Crystal; Space group; System; Method; Remark; Equilibrium activation energy for diffusion by the Co vacancy mechanism, relative to its most stable site (Co-rich limit) [eV]; Si-rich equilibrium activation enthalpy of diffusion via V_Co, with its most stable site as the zero of energy [eV]
CoSi2; Fm-3m; W impurity, rich limits set by the pure elements or spontaneous vacancies, ignoring other compounds; r²SCAN; "this method missed its lab check; this route is in doubt"; 6.50; 3.58